r²SCAN predicts that the (10-11) face of Al₃Ge₃Y (space group R-3, no. 148) has an electron work function of 4.30 eV.
r²SCAN predicts that the (01-13) surface of SnTe2 (space group P-3m1) has an electron work function of 5.32 eV.
r²SCAN gives the (201) face of CuHf₂Si₂ (space group P4/mbm, no. 127) an electron work function of 4.27 eV.
r²SCAN gives the (01-14) face of AgGa₂Sc₃ (space group P-3m1, no. 164) an electron work function of 3.96 eV.
r²SCAN gives the (010) face of InLa₂O (space group Cmcm, no. 63) an electron work function of 2.53 eV.
r²SCAN predicts that the (10-3) face of Cu₂In₅Zr₄ (space group P2/m, no. 10) has an electron work function of 3.99 eV.
r2SCAN+rVV10 predicts that the (100) face of Ru₂Ta (space group Pnma, no. 62) has an electron work function of 4.28 eV.
r²SCAN gives the (100) face of AlMg (space group P4/mmm, no. 123) an electron work function of 3.93 eV.
r²SCAN predicts that the (010) face of Hf₂Ni₂Si₃ (space group Cmcm, no. 63) (spin-restricted) has an electron work function of 4.37 eV.
r²SCAN predicts that the (101) face of Co₂N (space group Pnnm, no. 58) has an electron work function of 4.11 eV.
r2SCAN+rVV10 gives the (001) face of Cu₂La₄O (space group C2/m, no. 12) an electron work function of 2.45 eV.
r2SCAN+rVV10 gives the (110) surface of Sc2OsPd (space group Fm-3m) an electron work function of 4.08 eV.
r²SCAN predicts that the (0001) surface of Nb2Ni3Ga (space group P63/mmc) has an electron work function of 4.20 eV.
r²SCAN predicts that the (310) surface of Ta3Ga2 (space group P4/mbm) has an electron work function of 4.34 eV.
r2SCAN+rVV10 predicts that the (150) surface of CaPdIn4 (space group Cmcm) has an electron work function of 3.96 eV.
r²SCAN predicts that the (10-14) face of C₂MoTi (space group R-3m, no. 166) has an electron work function of 3.88 eV.
r²SCAN predicts that the (100) face of C15 MgZn₂ has an electron work function of 4.02 eV.
r2SCAN+rVV10 gives the (112) face of Ca₂O₃Sc (space group Immm, no. 71) an electron work function of 3.19 eV.
r²SCAN predicts that the (010) face of VW₃ (space group Immm, no. 71) has an electron work function of 4.80 eV.
r²SCAN predicts that the (01-12) surface of SnV6O12 (space group R-3) has an electron work function of 5.01 eV.
r²SCAN gives the (105) face of Ni₂Sb₂Sr (space group I4/mmm, no. 139) (spin-restricted) an electron work function of 3.36 eV.
r²SCAN gives the (011) face of Nb₂Si₄V₃ (space group P2₁/c, no. 14) an electron work function of 4.06 eV.
GGA-PBEsol gives the (111) face of Au₂Bi₂Ca₃ (space group Cmmm, no. 65) an electron work function of 3.52 eV.
r2SCAN+rVV10 predicts that the (0001) surface of BiSb2Se4 (space group R-3m) has an electron work function of 4.57 eV.